Calculated properties

Formula, Symmetry, Case, Theory, Remark, Result
monoclinic hafnium oxide, "P2_1/c, no. 14", "pair made of a missing O atom and an In substitutional on Hf, charge 0, spin 1/2, on the O site with 3 Hf at a mean 2.08 Å, about C1 symmetry, nucleus: O with 2 Hf at 1.99 to 2.03 Å and 1 In at 2.21 Å, 2.21 Å from the atom with the most spin", HSE06, this charge is never the stable one, isotropic ¹⁷O hyperfine coupling a -38.8 MHz; axial ¹⁷O hyperfine coupling b (A∥ = a + 2b) -12.3 MHz; quadrupole coupling eQVzz/h of ¹⁷O -2.01 MHz; field-gradient asymmetry η 0.60; net spin on the atom (in its Voronoi cell) 0.083 electrons; net s spin on the atom (in its PAW sphere) 0.005 electrons
alpha-quartz SiO2, P3221, "interstitial F next to interstitial H, charge +1, spin 1/2, about C1 symmetry, nucleus: O with 2 Si at 1.69 to 1.81 Å, with the most spin", HSE06, "HSE06, which gave the structure, may spread the hole too far", isotropic ¹⁷O hyperfine coupling a -51.7 MHz; axial ¹⁷O hyperfine coupling b (A∥ = a + 2b) -126 MHz; quadrupole coupling eQVzz/h of ¹⁷O -12.3 MHz; field-gradient asymmetry η 0.68; net spin on the atom (in its Voronoi cell) 0.786 electrons; net s spin on the atom (in its PAW sphere) 0.012 electrons
alpha-Al2O3, R-3c, "N on O's site next to interstitial H, charge -1, spin 1/2, about C1 symmetry, nucleus: O with 4 Al at 1.85 to 1.94 Å and 1 H at 2.03 Å, 2.03 Å from the atom with the most spin", HSE06, this charge is never the stable one, isotropic ¹⁷O hyperfine coupling a -41.0 MHz; axial ¹⁷O hyperfine coupling b (A∥ = a + 2b) -9.23 MHz; quadrupole coupling eQVzz/h of ¹⁷O 2.18 MHz; field-gradient asymmetry η 0.57; net spin on the atom (in its Voronoi cell) 0.050 electrons; net s spin on the atom (in its PAW sphere) 0.005 electrons
monoclinic zirconia, "P2_1/c, no. 14", "interstitial C atom, charge -1, spin 1/2, about C1 symmetry, nucleus: O with 4 Zr at 2.16 to 2.31 Å, 2.69 Å from the atom with the most spin", HSE06, this charge is never the stable one, isotropic ¹⁷O hyperfine coupling a -19.6 MHz; axial ¹⁷O hyperfine coupling b (A∥ = a + 2b) -5.75 MHz; quadrupole coupling eQVzz/h of ¹⁷O 0.88 MHz; field-gradient asymmetry η 0.85; net spin on the atom (in its Voronoi cell) 0.041 electrons; net s spin on the atom (in its PAW sphere) 0.002 electrons
rutile TiO2, P42/mnm, "Mg on Ti's site, charge -1, spin 1/2, about Cs symmetry, nucleus: O with 3 Ti at 1.93 to 2.01 Å, 2.76 Å from the atom with the most spin, mean of 2 alike", DD-PBE0 on HSE06 geometries, this charge is never the stable one, isotropic ¹⁷O hyperfine coupling a -2.90 MHz; axial ¹⁷O hyperfine coupling b (A∥ = a + 2b) -4.10 MHz; quadrupole coupling eQVzz/h of ¹⁷O 1.53 MHz; net spin on the atom (in its Voronoi cell) 0.022 electrons
bixbyite indium oxide, -, "oxygen–indium divacancy, charge 0, spin 1/2, on the In site with 6 O at a mean 2.19 Å, about C1 symmetry, nucleus: O with 3 In at 2.17 to 2.28 Å, with the most spin", DD-PBE0 on HSE06 geometries, this charge is never the stable one, isotropic ¹⁷O hyperfine coupling a -50.4 MHz; axial ¹⁷O hyperfine coupling b (A∥ = a + 2b) -131 MHz; quadrupole coupling eQVzz/h of ¹⁷O -13.4 MHz; net spin on the atom (in its Voronoi cell) 0.899 electrons
sinoite (disilicon dinitride oxide), -, "pair made of an interstitial H atom and a missing Si atom, charge -2, spin 1/2, about C1 symmetry, nucleus: O with 2 Si at 1.62 to 1.63 Å, 2.7 Å from the atom with the most spin", DD-PBE0 on HSE06 geometries, -, isotropic ¹⁷O hyperfine coupling a -2.73 MHz; axial ¹⁷O hyperfine coupling b (A∥ = a + 2b) -1.82 MHz; quadrupole coupling eQVzz/h of ¹⁷O -5.29 MHz; net spin on the atom (in its Voronoi cell) 0.008 electrons